Simulation summary

Q: What does band alignment in G0W0 (on r²SCAN's bands) give for a Tl2HoInS4(0001) slab [R-3m, rhombohedral] (against: TiO2) (remark: 4f levels left out)?
A: The barrier for holes from rutile TiO2 by G0W0 is -3.48 eV and the limiting barrier from rutile TiO2 by G0W0 is -3.48 eV.